DFT results

| Compound | Symmetry | Case | Theory | Adsorption energy of H in the RPA [eV] |
|---|---|---|---|---|
| ordered PtSn0.5Ge0.5 | Pmmn | (001) face, sites: 2 | RPA, on RPBE's structures | 0.17 |